Computed values

We ran PBEsol on BiBa5PO2 (Cm) and found that its theoretical bandgap is 1.05 eV.
We ran GFN1-xTB (tight binding) on a 2D sheet of TiS2 (titanium disulfide) and found that its theoretical bandgap is 0.50 eV.
When SnAuSr2 (Amm2) (constrained to the Sr2AuAl lattice) is calculated with HSE06, the theoretical bandgap is 0.00 eV.
We ran HSE06 on Cu4PtPd3 (P4/mmm) (ordered, space group P4/mmm, 33% unlike pairs) and found that its theoretical bandgap is 0.00 eV.